Compound, System, Functional, Ge-N Wiberg bond order (bond to the leaving group), net atomic charge of the germanium centre from intrinsic atomic orbitals [e], IAO atomic charge on the departing N atom [e]
first intermediate in the aqueous cleavage of the Ge-N bond of GeF3-NHGe(OH)3 (a cluster model of the oxidised surface of a nitride of Ge) by F⁻, "3 further explicit waters, etchant at 1 mol/L, associative path; at this point: adduct", ωB97M-V/SMD//B3LYP-D4, 0.84, 1.85, -1.10